* InGaTeSe, 2D sheet: DFT-HSE06 (remark: doubtful: it includes the strain energy of another functional's geometry) mixing energy relative to isostructural InGaSe<sub>2</sub> and InGaTe<sub>2</sub> sheets 10.21 meV atom⁻¹